formula  symmetry  case  functional  energy of cleavage [J/m2]
hexagonal GaTe  P63/mmc  sheet, 1 layer  PBE+D3(BJ)  0.31
InTe  P63/mmc  sheet, 3 layers  PBE+D3(BJ)  0.30
NbZrS2Te2  P2/m  sheet, 1 layer  optB88-vdW  0.44
ordered In0.5Ga0.5S0.5Se0.5  #160  nanosheet, 2-layer slab  PBE+D3(BJ)  0.31